crystal  space group  system  functional  remark  result
rock-salt NaCl  Fm-3m  -  PBE  -  effective mass of electrons 0.40 m_0
Ca2TeSe  P4/nmm  superlattice with a 2 + 2 repeat  PBE  doubtful  effective mass of electrons 0.34 m_0
SnMoNi6  Pmm2  superlattice with a 1 + 1 repeat  PET-OMat-S (machine-learned potential)  -  Voigt–Reuss–Hill shear modulus 69.29 GPa; polycrystalline Young's modulus (Hill) 185.7 GPa; highest Gamma-point phonon wavenumber of the calculated cell 266.8 1/cm; ν (Hill average) 0.340; polycrystalline longitudinal sound velocity 5.475 km/s; transverse sound velocity v_t of the polycrystalline aggregate 2.697 km/s
Sr2N  R-3m  -  PET-OMat-S (machine-learned potential)  -  average volume per atom 30.2 Å3/atom